{"compound": "ZrSnO4", "space_group": "Cmmm", "method": "GGA-PBEsol", "static dielectric constant": 19.4}